At the r2SCAN level, Mn replacing Al at the coincidence interface between RuAl(110) and Ti(0001) (most stable site, solute coverage 1 per 1.26 nm², surface-cell ratio 10:18, rotation angle 5.3°, Ti strain -2.2% and -4.2%) (remark: an idealized interface, with no sites tried inside the Ti; a lower structure may exist; a lower, rearranged form isn't counted) shows a shortest Mn-Ru distance from the solute of 2.57 Å, a shortest Mn-Al distance from the solute of 2.85 Å, a Bader charge of the Mn solute of 0.70 e, a Hirshfeld magnetic moment of the Mn solute of 3.15 μB and a Voronoi volume of the Mn solute of 13.5 Å³.
At the HSE06 level, interstitial B atom in the vicinity of the a-SiO2/a-InGaZnO4 interface (0.6 Å from interface 2 in a-SiO2, bonded to 3 O for q = +3 and to 3 O for q = +1) (remark: one site in one model; shallow levels aren't counted; includes a wider rearrangement of the stack; the defect moves or rebonds away from this site) shows a stable charge across the gap of amorphous InGaZnO4 of 3 e.
According to ωB97X-D3(BJ), IrH(PF3)3 + SiH4 → IrH2(SiH3)(PF3)3 (gas phase, oxidative addition) has a reaction entropy at 298 K and 1 bar of -160.9 J/(mol K) and a zero-point contribution to the reaction enthalpy of 11.0 kJ/mol.
According to HSE06-D3(BJ)//r2SCAN+rVV10 with a CCSD(T) cluster correction, the etch step (*Si)Si(OH)3 + HF(g) → *SiH + SiF(OH)3(g) (HF breaking the last Si-Si back bond; once the site has reacted with 2 H2O) on Si(110), with one H on each top Si atom (1.25 nm² cell) (remark: not checked against measurements; may include the relief of strain in an etched pit) has a reaction energy (from the separated reactants to the separated products) of -2.89 eV, a reaction energy (from the separated reactants to the adsorbed products, before desorption) of -3.19 eV and a desorption energy of the gaseous product of 0.30 eV.
According to r2SCAN, interstitial O paired with Mn substituting for Cu in copper (space group Fm-3m, #225) (108-site supercell, pair separation 1.90 Å, 4 common host neighbors, O coordinated by 5 Cu) has a change in the relaxation volume on pairing of -0.5 Å³, a largest displacement of a host atom of 0.20 Å, a Bader charge of Mn of 0.85 e, a shortest Mn-Cu distance of 2.50 Å, a displacement of Mn off the lattice site of 0.13 Å and a Bader charge of O of -1.18 e.
At the r2SCAN level, a Ga atom (neighbours O at 1.86, 1.88 and 1.92 Å; nearest metal Zn at 2.77 Å; 1.89 Å from the defect) with the most spin in its sphere at an O vacancy holding one H (charge 0; as H on metal; the missing O was bonded to 1 Ga and 2 Zn; nearest metals Zn at 1.6 Å, Ga at 1.9 Å, Zn at 1.9 Å, Ga at 3.3 Å and Ga at 3.4 Å) in a-GaZnO (Ga:Zn = 1:1) (remark: not checked against measurements; a learned potential made the glass; this method's Ga and In couplings were 30 to 70% too small in two measured radicals; the isotropic part lacks core polarization; this form is never the stable one in HSE06) shows an isotropic ⁶⁹Ga hyperfine coupling of 3102 MHz, a principal ⁶⁹Ga hyperfine value (smallest in size) of 3033 MHz, a principal ⁶⁹Ga hyperfine value (middle in size) of 3034 MHz and a principal ⁶⁹Ga hyperfine value (largest in size) of 3240 MHz.
According to ωB97X-D3(BJ), the TS of the addition channel leading to Mo(OH)Cl4F in the gas-phase reaction of MoOCl4 with HF (on the S = 0 spin surface) has a H-F distance (breaking bond) of 1.29 Å, a H-F Mayer bond order (breaking bond) of 0.32, a Mo-F distance (forming bond) of 2.12 Å, a Mo-F Mayer bond order (forming bond) of 0.52, a H-O distance (forming bond) of 1.12 Å and a H-O Mayer bond order (forming bond) of 0.60.
At the CCSD(T) with measured sublimation enthalpies and rev-vdW-DF2's formation energy of the solid level, the reaction 13 Al(CH3CH(CH2)CH3)3(g) + 3 [CuI]3(g) → Cu9Al4(s) + 9 Al(CH3CH(CH2)CH3)2I(g) + 21 CH3C(CH2)CH3(g) + 21/2 H2(g) shows a reaction enthalpy at 298 K of 4.64 eV.
At the optB86b-vdW on r2SCAN geometries level, Ru diffusing by the vacancy mechanism in AlOs (space group Pm-3m, #221) (on the Os sublattice, in a pair with one Os vacancy) (remark: the same calculation in r2SCAN missed its lab check; an upper bound) shows an activation energy of diffusion at a fixed vacancy concentration of 2.75 eV.
At the r2SCAN+rVV10 level, the etch step *ZrF + HF(g) → *ZrF-F + H (on 1 O), where F is shared with Zr (HF splitting its H-F bond; once the site has reacted with 1 HF) on uncovered monoclinic ZrO2 (-111) (1.33 nm² slab cell) (remark: the saddle covers only a later part of the step) shows a Zr-F distance at the transition state (a bond that the reaction forms) of 2.77 Å, a F-H distance at the transition state (a bond that the reaction breaks) of 1.92 Å and a lower bound on the transition state's imaginary frequency of 89 cm-1.
According to r2SCAN+rVV10, CHF3 adsorbed on θ-TaN(0001), with a full layer of NH in the places of the next N (coverage 1.12 per nm², intact) (remark: an idealized termination) has a net Bader charge on the adsorbate of -0.03 e and a work function change on adsorption of 0.70 eV.
According to r2SCAN on r2SCAN+rVV10 geometries, an F atom (in a molecule with no bond to the surface; bonded to Cl) of intact adsorbed ClF3 on amorphous InGaZnO4 with 6.9 OH groups/nm² (θ = 0.86 nm⁻²) (remark: one small patch, and a learned potential made the glass; the surface is metastable, as it has a lower form; at best metastable, as a reacted form is lower) has a Bader charge of F (ground state) of -0.57 e.